According to PBE0-D3(BJ)//ωB97X-D3(BJ), gaseous AsOF3 (name: trifluorooxoarsenic) (remark: not checked against measurements) has a first vertical ionization energy of 12.78 eV, an IP_ad of 12.02 eV, a vertical electron affinity (VEA) of 0.56 eV, an adiabatic electron affinity of 2.17 eV and an E(neutral) − E(anion) at the anion's equilibrium geometry of 4.29 eV.
At the ωB97M-V//ωB97X-D3(BJ) level, gaseous HNsBu2 (name: di-sec-butylamine) shows a first vertical ionization energy of 8.28 eV and an IP_ad of 7.61 eV.
According to CCSD(T)//ωB97X-D3(BJ), gaseous BH2(vinyl) (name: vinylborane) (remark: not checked against measurements) has a first vertical ionization energy of 11.02 eV, an IP_ad of 10.12 eV, a vertical electron affinity (VEA) of 0.07 eV, an adiabatic electron affinity of 0.30 eV and an E(neutral) − E(anion) at the anion's equilibrium geometry of 0.30 eV.
At the r²SCAN-D4//ωB97X-D3(BJ) level, gaseous NiCl(OH) (name: chloro(hydroxo)nickel) (remark: not checked against measurements) shows a first vertical ionization energy of 10.33 eV, an IP_ad of 10.29 eV, a vertical electron affinity (VEA) of 1.87 eV, an adiabatic electron affinity of 2.05 eV and an E(neutral) − E(anion) at the anion's equilibrium geometry of 2.29 eV.
According to PBE0-D3(BJ)//ωB97X-D3(BJ), gaseous Ti(C5Me5) (name: (pentamethylcyclopentadienyl)titanium) (remark: not checked against measurements; a ground state's spin is unsure) has a first vertical ionization energy of 5.18 eV, an IP_ad of 5.11 eV, a vertical electron affinity (VEA) of 0.29 eV, an adiabatic electron affinity of 0.34 eV and an E(neutral) − E(anion) at the anion's equilibrium geometry of 0.36 eV.
At the PBE0-D3(BJ)//ωB97X-D3(BJ) level, gaseous SiH(OMe)3 (name: trimethoxysilane) (remark: not checked against measurements) shows a first vertical ionization energy of 10.07 eV and an IP_ad of 9.49 eV.
According to B2GP-PLYP-D3(BJ)//ωB97X-D3(BJ), gaseous VCl2 (name: vanadium dichloride) (remark: not checked against measurements) has a first vertical ionization energy of 9.40 eV, an IP_ad of 9.05 eV, a vertical electron affinity (VEA) of 1.36 eV, an adiabatic electron affinity of 1.54 eV and an E(neutral) − E(anion) at the anion's equilibrium geometry of 1.76 eV.
According to CCSD(T)//ωB97X-D3(BJ), gaseous Hf(OiPr) (name: isopropoxohafnium) (remark: not checked against measurements) has a first vertical ionization energy of 6.16 eV and an IP_ad of 5.92 eV.
At the PBE0-D3(BJ)//ωB97X-D3(BJ) level, gaseous Zr(O)H2 (name: dihydridooxozirconium) (remark: not checked against measurements) shows a first vertical ionization energy of 10.02 eV, a first adiabatic ionization energy (cation relaxes to a rearranged structure) of 7.33 eV, a vertical electron affinity (VEA) of 1.28 eV, an adiabatic electron affinity of 1.38 eV and an E(neutral) − E(anion) at the anion's equilibrium geometry of 1.47 eV.
According to ωB97M-V//ωB97X-D3(BJ), gaseous Zr(NMe2) (name: (dimethylamido)zirconium) (remark: not checked against measurements; a ground state's spin is unsure) has a first vertical ionization energy of 5.84 eV, a first adiabatic ionization energy (cation relaxes to a rearranged structure) of 5.74 eV and an adiabatic electron affinity of 0.42 eV.
At the ωB97M-V//ωB97X-D3(BJ) level, gaseous SiHCl2I (name: dichloroiodosilane) shows a first vertical ionization energy of 10.04 eV and an IP_ad of 9.68 eV.
At the PBE0-D3(BJ)//ωB97X-D3(BJ) level, gaseous TaCl4(NC4H8) (name: tetrachloro(pyrrolidino)tantalum) (remark: not checked against measurements) shows a first vertical ionization energy of 9.25 eV, an IP_ad of 8.21 eV, a vertical electron affinity (VEA) of 1.58 eV, an adiabatic electron affinity of 1.86 eV and an E(neutral) − E(anion) at the anion's equilibrium geometry of 2.22 eV.
According to ωB97M-V//ωB97X-D3(BJ), gaseous Si2Br6 (name: hexabromodisilane) has a first vertical ionization energy of 9.96 eV and an IP_ad of 9.38 eV.
At the PBE0-D3(BJ)//ωB97X-D3(BJ) level, gaseous GaBr3(thf) (name: tribromo(tetrahydrofuran)gallium) (remark: not checked against measurements) shows a first vertical ionization energy of 9.52 eV, an IP_ad of 9.09 eV, an adiabatic electron affinity (optimised anion fragmented but still loosely held together) of 1.24 eV and a vertical detachment energy of the anion (weakly bound fragments) of 3.34 eV.
At the B2GP-PLYP-D3(BJ)//ωB97X-D3(BJ) level, gaseous SnMe(OH) (name: hydroxo(methyl)tin) (remark: not checked against measurements) shows a first vertical ionization energy of 8.47 eV, an IP_ad of 8.21 eV, a vertical electron affinity (VEA) of 0.42 eV, an adiabatic electron affinity of 0.57 eV and an E(neutral) − E(anion) at the anion's equilibrium geometry of 0.64 eV.
At the B2GP-PLYP-D3(BJ)//ωB97X-D3(BJ) level, gaseous Ru(chd)(CO)2 (name: dicarbonyl(1,3-cyclohexadiene)ruthenium) (remark: not checked against measurements) shows a first vertical ionization energy of 8.13 eV, an IP_ad of 7.22 eV, a vertical electron affinity (VEA) of 0.91 eV, an adiabatic electron affinity of 1.21 eV and an E(neutral) − E(anion) at the anion's equilibrium geometry of 1.41 eV.